Calculations on rhombohedral CoNiO$_{2}$ (space group R$\bar{3}$m) with HSE06 yield a formation energy of -1.47 eV/atom. Calculations on triclinic AgHgSe$_{2}$O$_{8}$ (space group P$\bar{1}$) with r2SCAN yield a formation energy of -0.53 eV/atom. With r²SCAN+rVV10, we obtain for monoclinic BiKCs$_{2}$Br$_{6}$ (space group C2/m) a formation energy of -1.59 eV/atom. Calculations on triclinic Mn$_{5}$K$_{2}$Cl$_{12}$ (space group P$\bar{1}$) with r²SCAN+U+rVV10 yield a formation energy of -1.76 eV/atom.